Calculated properties

Q: What does r2SCAN ΔSCF on r2SCAN+rVV10 geometries give for a C atom (in C7H9O2Si; bonded to 3 H and O) of the adsorbed product of the step O-SiPh(OMe)2* + H2O → O-SiPh(OH)(OMe)* + MeOH (earlier: SiPh(OMe)3 binds at O-H and loses OMe as MeOH) on low-cristobalite SiO₂ (101) facet terminated by single silanols at 4.9/nm² (at a coverage of 0.61/nm²) (remark: its lab check passed, but had no case like this; the product may have lower forms)?
A: The C 1s binding energy (referenced to the vacuum level of the adsorbate-free surface, calibrated to one measured line) is 292.00 eV.